Simulation summary

At the MPB, on r²SCAN with the gap of HSE06 level, CuSiB6 (Cmce) shows a least pitch of two waveguides at 1310 nm of 920 nm.
According to linear response in PBEsol, lithium aluminum boride (Li2AlB2) (R-3m) has an electron-phonon coupling λ of 0.68.
According to r2SCAN, Ti6B2C3O2 (R-3m) has a formation energy of -1.6 eV/atom.
According to HSE06, Cs4Hg3ZnIn2Ga2Te12 (C2/c) has a theoretical least direct gap of 1.78 eV.
According to r²SCAN+rVV10, rhodium oxide (RhO2) (I4/m) has a bulk modulus of 139 GPa.
According to r2SCAN, intermetallic Ho5CuBi3 (P63/mcm) (wavelength: 633, thickness: 10) has a yellowness b* of 0.0, a chroma C* of 1, a share of sunlight that a flat surface absorbs of 52 %, a transmittance of daylight through a film 10 nm thick of 30 %, a width of the hyperbolic range of photon energy of 0.00 eV and a contrast of the reflectance between polarisations at 633 nm of 1 points.
At the r²SCAN+rVV10 level, InAsS (Pnma) shows a volume of 24 Å³/atom.
According to r²SCAN+rVV10, harmonic, rubidium oxide (Rb5O) (P4/mbm) has a lowest optical phonon at Γ (negative if imaginary) by r2SCAN of 9 cm⁻¹, a highest phonon at Γ without the LO shift by r2SCAN of 250 cm⁻¹, a lowest phonon among the waves that double the cell (negative if imaginary) by r2SCAN of 7 cm⁻¹, a most imaginary phonon (negative, or 0 if there is none) by r2SCAN of 0 cm⁻¹, a top of the phonon spectrum by r2SCAN of 250 cm⁻¹ and a mean phonon frequency by r2SCAN of 77 cm⁻¹.
According to r2SCAN, the (10-12) surface of Ti3GeN2 (P63/mmc) has a work function of 3.5 eV.
According to r2SCAN, cubic BaTiO3(1 0 0) has a surface energy of 1.1 J/m2.
At the PBEsol level, Mg6Si4C4O7 (P-3m1) shows a density of 3.39 g/cm³ and an energy above competing phases of 34 meV/atom.
At the r2SCAN level, Dy4VMn3BeB15 (Pm) (remark: 4f moments left out) shows a largest atomic moment of 2.21 μB, a magnetisation of 0.00 T, a size of the spin polarisation at Fermi level of 0.00 % and a lead of parallel spins over the best other order of -15 meV per magnetic atom.
At the Boltzmann equation in the hybrid HSE06, with Pt's mass set to 48 level, PtVO4 (C2/m) (temperature: 300, mass of: Pt, mass: 48.0) (remark: without scattering by spins) shows a mean lattice thermal conductivity at 300 K by the Boltzmann equation in HSE06, with one element's mass changed of 28.53 W/(m K), a lattice thermal conductivity in its best direction at 300 K by the Boltzmann equation in HSE06, with one element's mass changed of 49.73 W/(m K), a lattice thermal conductivity in its worst direction at 300 K by the Boltzmann equation in HSE06, with one element's mass changed of 13.34 W/(m K), a ratio of the best direction's lattice thermal conductivity to the worst's at 300 K by the Boltzmann equation in HSE06, with one element's mass changed of 3.73, a mean lattice thermal conductivity with one isotope of each element at 300 K by the Boltzmann equation in HSE06, with one element's mass changed of 28.57 W/(m K) and a lattice thermal conductivity along a at 300 K by the Boltzmann equation in HSE06, with one element's mass changed of 22.36 W/(m K).
According to phonons alone in PBEsol, with the spins held in order, at 300 K, intermetallic GdMnNi2Cu2 (Cmmm) has a phonon-limited resistivity at 300 K of 14.70 μΩ cm and a phonon-limited mean free path of electrons at 300 K of 14.7 nm.
At the PBEsol level, titanium vanadium oxide (TiVO4) (Cmmm) shows a shear modulus of 110 GPa and a Young's modulus of 284 GPa.
At the r²SCAN, intrinsic part, bands filled at 300 K level, intermetallic PaUTi (P-3m1) shows a spin Hall conductivity in r2SCAN with the spin along its own flow of 519 ħ/e S/cm and a spin Hall conductivity in r2SCAN of -163 ħ/e S/cm.